DFT results

| compound | system | theory | remark | result |
|---|---|---|---|---|
| Ruddlesden-Popper phase Sr2TiO4 with 2 Ca substituted for Sr in a cell of 4 formula units | lowest arrangement found, stress-free, space group Cmm2, the ideal Ruddlesden-Popper cell's axes a ≤ b | LDA | not checked against measurements; its symmetry isn't settled; includes local shifts around the defects | mean Ti polar displacement ⟨ua⟩ 0.000 Å; mean polar off-centring of titanium along the b axis 0.000 Å; mean polar off-centring of titanium along the c axis 0.008 Å; polarization estimated from nominal ionic charges 0.4 μC/cm² |
| rutile TiO2 with 5 Hf for Ti in 8 formula units | one quasi-random cell, stress-free, space group Imm2, the ideal rutile cell's axes a ≤ b | r2SCAN+rVV10 | not checked against measurements; undoped rutile TiO2 comes out much too soft; includes local shifts around the defects | mean Ti polar displacement ⟨ua⟩ 0.097 Å; mean polar off-centring of titanium along the b axis 0.097 Å; mean polar off-centring of titanium along the c axis 0.000 Å |